Computed values

C3 Ti5 V1 (P31m) by DFT-PBEsol (remark: without LO-TO splitting) -> ω_max(Γ) 670 cm-1
CH4 (I-43m), 0.5 GPa by rVV10 (remark: without LO-TO splitting) -> ω_max(Γ) 3074 cm-1
F4 La2 O2 Sr1 (I4/mmm) by DFT-PBEsol (remark: doubtful) -> directional harmonic mean hole mass ⟨1/mh*⟩⁻¹ 4.219 m0
Na2 Rb2 Se1 Te1 (P4mm), cell parameters taken from Cs2Na2SeTe by WC -> theoretical Eg^dir 1.707 eV